DFT results

formula, symmetry, measured, functional, E_form [eV atom⁻¹]
antiperovskite Fe3PdN, -, -, r2SCAN, -0.1
Mg4NiPd2, No. 166, -, r2SCAN, -0.4
NbPtCu, No. 187, -, r2SCAN, -0.4
MgNi2AsO6, No. 1, -, r2SCAN+U, -1.6
Ta2MnFe3, No. 194, -, r2SCAN, -0.1
KAmPO4, Pnma, -, r2SCAN, -2.7
MgAu4, No. 74, -, r2SCAN, -0.3
AgPb2TeO6, No. 146, -, r2SCAN, -1.0
Rb3Nd2HoTe6, No. 12, -, r2SCAN+rVV10, -1.7
Sr2IrZn3, No. 69, -, r2SCAN, -0.3
La8IrPt3Te4, R-3m, -, r2SCAN+rVV10, -1.5
Hf2ZrO, Pnna, -, r2SCAN, -1.5
CaAgP, No. 129, -, r2SCAN, -0.8
Ca3MgCu2, No. 12, -, r2SCAN, -0.1
Ca2Pd3Ga5, No. 72, -, r2SCAN, -0.7
Rb4CdSb2, No. 166, -, r2SCAN+rVV10, -0.5
C7H7NO6Sr, P-1, -, r2SCAN+rVV10, -0.9
SrCaSn, P4/nmm, -, r2SCAN, -0.8
SrAu6Sn2, P4/mmm, -, r2SCAN, -0.3
Dy3CoGaS7, No. 173, -, r2SCAN, -1.7
Mg7Pd, No. 166, -, r2SCAN, -0.2
Zr3Mn8Si, No. 8, -, r2SCAN, -0.1
BiHfS3, Pnma, -, r2SCAN+rVV10, -1.1
Ti2TeSe6, No. 12, -, r2SCAN+rVV10, -0.8
La2GaSn2, No. 12, -, r2SCAN, -0.8
Pd3CuZn2, No. 65, -, r2SCAN, -0.5
WNi3, No. 59, -, r2SCAN, -0.1
NaCl-type copper(I) bromide, -, CuBr (A): formation enthalpy = -25 kcal/mol (298 K), r2SCAN, -0.2
Mn4AuGeC2, No. 187, -, r2SCAN, -0.1
Cs4CaPb3F12, No. 229, -, r2SCAN, -3.0
Y5Al2Bi2, Cmce, -, r2SCAN+rVV10, -0.8
NiCr(PO4)2, P1, -, r2SCAN+U, -2.1